DFT results

According to r2SCAN+rVV10, the removal of one surface atom as Ru(g) on H-covered Ru(0001) at a coverage of 15.9 H atoms/nm², starting from the clean surface (0.76 nm² cell) (remark: not checked against measurements; an upper bound) has a lowest removal energy found among the sites, with any ligands supplied by the surface of 8.56 eV.

At the PBE0-D3(BJ)//ωB97X-D3(BJ) level, the gas-phase dissociative ionization e⁻ + nPrCHO → nPr + HCO⁺ + 2 e⁻ (parent molecule: butanal) shows a thermodynamic threshold energy at 0 K of 11.88 eV.

At the a collision-limit estimate on PBE0-D3(BJ) level, the gas-phase reaction Zn(dmp)2 → Zn(dmp) + dmp (dmp: 3-dimethylaminopropyl) (remark: not checked against measurements) shows a log10(k∞,max/s⁻¹) at 200 °C of -12.1, a log10(k∞,max/s⁻¹) at 300 °C of -6.1 and a log10(k∞,max/s⁻¹) at 400 °C of -1.9.

At the r2SCAN+rVV10 level, the reaction Ga-O + H2 → Ga-H + H-O of one molecule with one Ga-O bond in a-InGaZnO4 (at one 1.86 Å bond picked as typical, with the attacked Ga bonded to 4 O, and the leaving O to 2 Ga, 1 Zn and 1 In at angles of 83°, 98° and 116° to the bond, with the molecule beside it, before it reacts) (remark: a learned potential made the glass) shows a Ga···O separation of the attacked centre and the leaving atom of 1.86 Å, a Ga···H separation of the attacked centre and the guest molecule's attacking atom of 2.02 Å, a distance of the transferred hydrogen from the incoming molecule's attacking hydrogen of 0.76 Å and an O(leaving)–H(transferred) distance of 2.60 Å.

At the HSE06 + one-dimensional multiphonon theory level, interstitial Co in monoclinic HfO2 [P21/c] (net spin 1 μB at charge +2 and 2 μB at charge +1) (remark: a lower electronic state was found; other routes probably dominate; such values missed their lab check badly, and real capture can be far faster) shows an electron capture cross section by direct multiphonon emission at room temperature for the defect in charge state +2 of 7.9e-22 cm², an electron capture cross section by direct multiphonon emission at 150 K for the defect in charge state +2 of 4.7e-22 cm², an electron capture cross section by direct multiphonon emission at 450 K for the defect in charge state +2 of 2e-21 cm², an electron capture coefficient C_n at room temperature by direct multiphonon capture, initial charge state +2 of 7.4e-15 cm³/s and an E_a of the electron capture cross section around 300 K, defect initially in charge state +2 of 0.05 eV.

According to HSE06 on r2SCAN geometries, an O atom (neighbours Zn at 1.92 Å (which has 3 O), Zn at 1.95 Å (4 O), Zn at 1.97 Å (4 O), Zn at 2.11 Å (4 O); 3.3 Å from the defect) at an O vacancy holding one H (charge 0; as H on metal; the missing O was bonded to 2 In and 1 Zn; nearest metals In at 2.3 Å, Zn at 2.5 Å, Zn at 2.6 Å, In at 2.7 Å and In at 2.8 Å) in a-InZnO (In:Zn = 1:5) (remark: not checked against measurements; a learned potential made the glass; the structure isn't a minimum in HSE06; this form is never the stable one in HSE06) has a ¹⁷O isotropic hfcc of -27.2 MHz, a smallest-magnitude principal value of the ¹⁷O hyperfine tensor of -18.0 MHz, a ¹⁷O hyperfine coupling A_yy (intermediate-magnitude principal value) of -18.3 MHz and a principal value of A(¹⁷O) with the largest magnitude of -45.3 MHz.

According to harmonic transition-state theory on RPBE//rev-vdW-DF2, the elementary step CH3NCHO* + O* → CH3NCO* + OH* on Cu(111) has a log₁₀(k_1/s⁻¹), forward step, per site with θ = 1 for each adsorbed reactant, T = 200 °C of -4.5, a log₁₀(k_1/s⁻¹), forward step, per site with θ = 1 for each adsorbed reactant, T = 300 °C of -1.3, a log₁₀(k_1/s⁻¹), forward step, per site with θ = 1 for each adsorbed reactant, T = 400 °C of 0.9 and a log10 of the reverse rate constant in s⁻¹ at 300 °C, per site at unit coverages of 0.6.

According to harmonic transition-state theory on RPBE//rev-vdW-DF2, the reaction AlH(CH3)2* + NiCl2* → AlH(CH3)2Cl* + NiCl* on Al/Ni-terminated NiAl(110) (remark: only an estimate, as no saddle converged; further bonds break past the saddle) has a log₁₀(k_1/s⁻¹), forward step, per site with θ = 1 for each adsorbed reactant, T = 200 °C of -0.8, a log₁₀(k_1/s⁻¹), forward step, per site with θ = 1 for each adsorbed reactant, T = 300 °C of 1.3, a log₁₀(k_1/s⁻¹), forward step, per site with θ = 1 for each adsorbed reactant, T = 400 °C of 2.9 and a log10 of the reverse rate constant in s⁻¹ at 300 °C, per site at unit coverages of 4.9.